DFT results

Task: estimate the HSE06+D3 result for As2O3 [Cc].
Answer: computed energy gap 5.22 eV
Experimentally, As2O3 (phase not stated) has a band gap of 4.0 eV (approximate value).

Task: estimate the r2SCAN+rVV10 result for Ag$_4$Mg [No. 11].
Answer: computed energy gap 0.00 eV

Task: estimate the r²SCAN result for C$_2$O$_6$Sr$_2$ [No. 65].
Answer: computed energy gap 2.29 eV

Q: What does HSE06 give for defect chalcopyrite zinc gallium telluride?
A: The computed energy gap is 1.80 eV.
Measurements on it find a band gap of 1.35 eV (defect chalcopyrite, 298 K, structure assignment uncertain).

Task: estimate the r2SCAN+rVV10 result for FeHfNS$_2$ [No. 156].
Answer: computed energy gap 0.23 eV

Task: estimate the HSE06 result for CrIn$_2$Te$_4$ [No. 164].
Answer: computed energy gap 0.00 eV

Task: estimate the r2SCAN+rVV10 result for AlS$_3$Ti [No. 164].
Answer: computed energy gap 0.00 eV

Q: What does HSE06 give for zinc phosphate [No. 64]?
A: The computed energy gap is 5.25 eV.

Q: What does HSE06 give for AuCa$_2$Co$_4$Cu$_5$Ge$_4$O$_{24}$ [No. 16]?
A: The computed energy gap is 1.72 eV.

Task: estimate the r²SCAN result for AlAu$_2$Ga$_3$ [No. 20].
Answer: computed energy gap 0.00 eV

Task: estimate the r2SCAN+rVV10 result for NO$_7$Ta$_2$ [No. 12].
Answer: computed energy gap 0.00 eV

Task: estimate the r²SCAN result for Zn5O4 [P3m1].
Answer: computed energy gap 0.00 eV

Q: What does r²SCAN give for Cu$_2$In$_3$La$_3$ [No. 189]?
A: The computed energy gap is 0.00 eV.

Task: estimate the HSE06 result for BBe$_2$LiO$_4$ [No. 82].
Answer: computed energy gap 8.52 eV

Task: estimate the r²SCAN result for Pt2Au2IrO5 [C2/m].
Answer: computed energy gap 0.00 eV

Q: What does HSE06 give for Hf$_2$Nb$_2$O$_{13}$Sn$_4$ [No. 1]?
A: The computed energy gap is 2.18 eV.